Simulation summary

| Compound | Method | Remark | Result |
|---|---|---|---|
| reaction TiF4* + SiCl3* → TiF3* + SiCl3F* on Si-terminated C49-TiSi2(021) (axes a < c < b) | rev-vdW-DF2 | the saddle is only one stage's, and another may be higher; DFT didn't follow the whole path | Ti-F distance in the transition state (breaking bond) 1.97 Å; F-Si distance in the transition state (forming bond) 2.17 Å; magnitude of the transition state's imaginary frequency (rigid slab) 110 cm-1; net Bader charge on the adsorbate in the transition state -0.58 e; zero-point correction to the forward barrier -0.02 eV |
| surface reaction Al(CH₃)₂* + TiF₄* → Al(CH₃)₂F* + TiF₃* on the Al-terminated γ-TiAl(110) surface | rev-vdW-DF2 | - | Ti-F distance in the transition state (breaking bond) 2.70 Å; Al-F distance in the transition state (forming bond) 2.00 Å; magnitude of the transition state's imaginary frequency (rigid slab) 70 cm-1; net Bader charge on the adsorbate in the transition state -2.13 e; zero-point correction to the forward barrier -0.01 eV |
| the reaction Ti(NH2)F4* + H* → Ti(NH2)F3* + HF* on N/Ti-terminated TiN(100) | rev-vdW-DF2 | a reactant or product has no intact minimum | Ti-F distance in the transition state (breaking bond) 3.60 Å; F-H distance in the transition state (forming bond) 0.98 Å; magnitude of the transition state's imaginary frequency (rigid slab) 70 cm-1; net Bader charge on the adsorbate in the transition state -0.62 e; zero-point correction to the forward barrier 0.09 eV |
| Al(C₂H₅)₂* + TiF₄* → Al(C₂H₅)₂F* + TiF₃* step on the (110) surface of Al₃Ti with Al termination | rev-vdW-DF2 | further bonds break past the saddle | Ti-F distance in the transition state (breaking bond) 3.21 Å; Al-F distance in the transition state (forming bond) 1.93 Å; magnitude of the transition state's imaginary frequency (rigid slab) 20 cm-1; net Bader charge on the adsorbate in the transition state -2.08 e; zero-point correction to the forward barrier -0.03 eV |